First-principles data

At the DFT (PBE) level, CdPb3S4 [R-3m] shows an enthalpy of formation of -0.57 eV atom⁻¹.
At the PBE+D3 level, Al3Ga3P2As4 [P-4m2] (1 + 1 superlattice) shows a directionally averaged hole effective mass (harmonic mean) of 0.182 m0.
According to WC, ZrTiSi2N4O2 [P1] (1 + 1 superlattice) has a conduction-band effective mass of 2.42 m0.
According to LDA (VWN), a sheet of InS has a computed bandgap energy of 1.69 eV.
At the r²SCAN+rVV10 level, a 2D slab of PtSSe (two layers, parallel, Se over S) (remark: doubtful) shows an ionization energy of 6.61 eV.
At the vdW-DF-C09 level, CoGe2LaNi [P4/mmm] (2 + 2 superlattice) shows a computed bandgap energy of 0.00 eV.
At the SCAN level, Li2S2V [Fmm2] (remark: doubtful: it includes the strain energy of another functional's geometry) shows an enthalpy of formation of -1.10 eV atom⁻¹.
At the DFT (PBEsol) level, Co6TaV [Cmmm] (1 + 1 superlattice) shows a cell volume per atom of 11.2 Å³/atom.
According to HSE06 hybrid DFT, a 2D slab of BiSbSeTe2 (remark: doubtful) has an ionization energy of 5.37 eV.
According to SevenNet-l3i5 (machine-learned potential), CoFe2Pt [Pmmm] has a cell volume per atom of 12.4 Å³/atom.
According to DFT-LDA, a 2D slab of SSeW (remark: doubtful) has an ionization energy of 5.33 eV.
At the PBE+D3(BJ) level, a sheet of PtS2 (two layers, parallel, S over S) shows an ionization energy of 6.01 eV.
According to r2SCAN meta-GGA, HfO8Sn2Zr [P-1] (1 + 1 superlattice) has a cell volume per atom of 12.4 Å³/atom.
According to PET-OMat-S (machine-learned potential), C2Hf2N2NbTa [R3m] (1 + 1 superlattice) has a bulk modulus K of 264 GPa.
At the PET-MAD-S 1.6+D3(BJ) (machine-learned potential) level, SnGeS3Se [P3m1] (1 + 1 superlattice) shows an elastic stiffness coefficient c44 of 9.36 GPa and an ω_max(Γ) of the simulation cell of 382.2 1/cm.
According to HSE06 hybrid DFT, a sheet of NiBr2 has an ionization energy of 7.19 eV.
At the PBE+rVV10L+U level, a 2D slab of Bi2MnTe4 (two layers, parallel, Te over a deeper Te) shows an ionization energy of 4.61 eV.
According to DFT-LDA, Ge4S2SeTe [Pm] (3 + 3 superlattice) has a conduction-band effective mass of 0.16 m0.
According to HSE06 hybrid DFT, a 2D slab of MoTe2 (molybdenum(IV) telluride) (two layers, turned 180°, Te over Mo) has an electron affinity of 3.71 eV.
According to rev-vdW-DF2, WMoSe2TeS [P3m1] (1 + 1 superlattice) has a ρ_calc of 7.886 g/cc, an average nearest-neighbor distance of 2.539 angstrom, a length of lattice vector a of 3.325 angstrom, a unit-cell edge length c of 13.14 angstrom, an avg. distance from Te to its 3 NNs of 2.715 angstrom and an avg. distance from S to its 3 NNs of 2.440 angstrom.
At the DFT (PBEsol) level, CoNiGe4 [P4/mmm] shows an enthalpy of formation of -0.24 eV atom⁻¹.
At the r2SCAN meta-GGA level, Ti2MoWCN [Imm2] (1 + 1 superlattice) shows a ρ_calc of 8.833 g/cc, an average nearest-neighbor distance of 2.046 angstrom, a length of lattice vector a of 4.169 angstrom, a b of 4.299 angstrom, a unit-cell edge length c of 8.425 angstrom and an avg. distance from Mo to its 3 NNs of 2.122 angstrom.
At the AM05 level, B4CoFe2Ni [Pm] (1 + 1 superlattice) shows a N(E) within ~0.4 eV of EF of 0.591 states/eV per atom and a largest local magnetic moment (spin contribution) of 0.834 μ_B.
At the r²SCAN+D3(BJ) level, TaNbW2S4Se4 [Pm] (2 + 2 superlattice) shows an enthalpy of formation of -0.94 eV atom⁻¹.
At the DFT-LDA level, a 2D slab of ZrTe2 (zirconium(IV) telluride) (two layers, parallel, Te over Zr) shows a work function of 5.15 eV.
According to r²SCAN+SOC, Mo2TaTi [C2/m] has a N(E) within ~0.4 eV of EF of 0.997 states/eV per atom.
At the DFT-LDA level, a sheet of InPN2 (two layers, parallel, N over In) shows a N(E) within ~0.2 eV of EF of 0.230 states/eV per atom and an interlayer binding energy Eb of the two sheets of 0.154 J m-2.
According to PET-OMat-S (machine-learned potential), AgCuPdSn [P21] (2 + 2 superlattice) has a bulk modulus K of 106 GPa.
At the DFT (PBEsol) level, Al2AsP [R3m] (1 + 1 superlattice) shows a computed bandgap energy of 1.25 eV.
According to DFT (PBEsol), NiPtSi [F-43m] has a ρ_calc of 11.30 g/cc, an average nearest-neighbor distance of 2.378 angstrom, a length of lattice vector a of 5.492 angstrom and an avg. distance from Ni to its 4 NNs of 2.378 angstrom.
According to PET-OMAD-S (machine-learned potential), Mg2SeS [P4/mmm] (3 + 3 superlattice) has a cell volume per atom of 18.8 Å³/atom.
At the revPBE level, L10 NiPd [P4/mmm] (1 + 1 superlattice) shows a N(E) within ~0.4 eV of EF of 1.462 states/eV per atom, an electron spin polarization in an energy window around EF of -63.70 % and a largest local magnetic moment (spin contribution) of 0.792 μ_B.